## HfNbMo4 (P4/mmm)
PBEsol results
electron-phonon resistivity at 300 K along the direction of highest conductivity: 4.81 μΩ·cm
electrical resistivity anisotropy ratio (max/min): 2.07
resistivity due to phonon scattering at 77 K, calculated with Ziman's formula: 0.73 μΩ·cm
temperature coefficient of the phonon-limited resistivity at 300 K: 0.374 % per K
electron momentum relaxation time at 300 K (Drude model): 19.7 fs
ħω_p (PBEsol): 6.53 eV

## Hf2Nb4Ag (I4/mmm)
PBEsol results
electron-phonon resistivity at 300 K along the direction of highest conductivity: 30.60 μΩ·cm
electrical resistivity anisotropy ratio (max/min): 2.75
resistivity due to phonon scattering at 77 K, calculated with Ziman's formula: 6.61 μΩ·cm
temperature coefficient of the phonon-limited resistivity at 300 K: 0.36 % per K
electron momentum relaxation time at 300 K (Drude model): 5.1 fs
ħω_p (PBEsol): 4.99 eV

## Ti2AlC MAX phase (P63/mmc)
r2SCAN results
electron-phonon resistivity at 300 K along the direction of highest conductivity: 8.45 μΩ·cm
electrical resistivity anisotropy ratio (max/min): 3.92
phonon contribution to the resistivity at 77 K (Ziman formula, r2SCAN meta-GGA): 0.66 μΩ·cm
temperature coefficient of the phonon-limited resistivity at 300 K in r2SCAN: 0.449 % per K
electron transport lifetime τ$_{tr}$ at 300 K (Drude model, r2SCAN): 27.8 fs
plasma energy ħω_p (r2SCAN): 3.95 eV

## ThRuBi (#216)
PBEsol results
electron-phonon resistivity at 300 K along the direction of highest conductivity: 135.21 μΩ·cm
electrical resistivity anisotropy ratio (max/min): 1.00
resistivity due to phonon scattering at 77 K, calculated with Ziman's formula: 28.91 μΩ·cm
temperature coefficient of the phonon-limited resistivity at 300 K: 0.34 % per K
electron momentum relaxation time at 300 K (Drude model): 2.4 fs
ħω_p (PBEsol): 3.89 eV

## ScNbH4 (P4/mmm)
PBEsol results
electron-phonon resistivity at 300 K along the direction of highest conductivity: 18.49 μΩ·cm
electrical resistivity anisotropy ratio (max/min): 1.71
resistivity due to phonon scattering at 77 K, calculated with Ziman's formula: 3.05 μΩ·cm
temperature coefficient of the phonon-limited resistivity at 300 K: 0.41 % per K
electron momentum relaxation time at 300 K (Drude model): 21.2 fs
ħω_p (PBEsol): 3.28 eV

## NiAuSn$_2$ (#164)
r2SCAN results
electron-phonon resistivity at 300 K along the direction of highest conductivity: 8.94 μΩ·cm
electrical resistivity anisotropy ratio (max/min): 2.35
phonon contribution to the resistivity at 77 K (Ziman formula, r2SCAN meta-GGA): 2.14 μΩ·cm
temperature coefficient of the phonon-limited resistivity at 300 K in r2SCAN: 0.35 % per K
electron transport lifetime τ$_{tr}$ at 300 K (Drude model, r2SCAN): 10.8 fs
plasma energy ħω_p (r2SCAN): 6.41 eV

## NbRh (#123)
PBEsol results
electron-phonon resistivity at 300 K along the direction of highest conductivity: 12.80 μΩ·cm
electrical resistivity anisotropy ratio (max/min): 1.12
resistivity due to phonon scattering at 77 K, calculated with Ziman's formula: 2.42 μΩ·cm
temperature coefficient of the phonon-limited resistivity at 300 K: 0.35 % per K
electron momentum relaxation time at 300 K (Drude model): 6.0 fs
ħω_p (PBEsol): 7.70 eV

## L12 LuAl3 (Pm-3m)
PBEsol results
electron-phonon resistivity at 300 K along the direction of highest conductivity: 7.40 μΩ·cm
electrical resistivity anisotropy ratio (max/min): 1.00
resistivity due to phonon scattering at 77 K, calculated with Ziman's formula: 0.82 μΩ·cm
temperature coefficient of the phonon-limited resistivity at 300 K: 0.39 % per K
electron momentum relaxation time at 300 K (Drude model): 17.8 fs
ħω_p (PBEsol): 6.10 eV

## Ra$_2$IrH$_4$ (#139)
PBEsol results
electron-phonon resistivity at 300 K along the direction of highest conductivity: 11.42 μΩ·cm
electrical resistivity anisotropy ratio (max/min): 6.63
resistivity due to phonon scattering at 77 K, calculated with Ziman's formula: 3.28 μΩ·cm
temperature coefficient of the phonon-limited resistivity at 300 K: 0.379 % per K
electron momentum relaxation time at 300 K (Drude model): 26.9 fs
ħω_p (PBEsol): 3.38 eV

## L10 NiZn
r2SCAN results
electron-phonon resistivity at 300 K along the direction of highest conductivity: 2.55 μΩ·cm
electrical resistivity anisotropy ratio (max/min): 1.95
phonon contribution to the resistivity at 77 K (Ziman formula, r2SCAN meta-GGA): 0.59 μΩ·cm
temperature coefficient of the phonon-limited resistivity at 300 K in r2SCAN: 0.36 % per K
electron transport lifetime τ$_{tr}$ at 300 K (Drude model, r2SCAN): 31.0 fs
plasma energy ħω_p (r2SCAN): 6.47 eV

## Y$_2$CoRuGa (#44)
PBEsol results
electron-phonon resistivity at 300 K along the direction of highest conductivity: 37.37 μΩ·cm
electrical resistivity anisotropy ratio (max/min): 1.57
resistivity due to phonon scattering at 77 K, calculated with Ziman's formula: 8.12 μΩ·cm
temperature coefficient of the phonon-limited resistivity at 300 K: 0.35 % per K
electron momentum relaxation time at 300 K (Drude model): 11.0 fs
ħω_p (PBEsol): 3.09 eV

## TiNb$_2$B$_2$ (#127)
PBEsol results
electron-phonon resistivity at 300 K along the direction of highest conductivity: 19.40 μΩ·cm
electrical resistivity anisotropy ratio (max/min): 1.01
resistivity due to phonon scattering at 77 K, calculated with Ziman's formula: 1.46 μΩ·cm
temperature coefficient of the phonon-limited resistivity at 300 K: 0.43 % per K
electron momentum relaxation time at 300 K (Drude model): 12.3 fs
ħω_p (PBEsol): 4.50 eV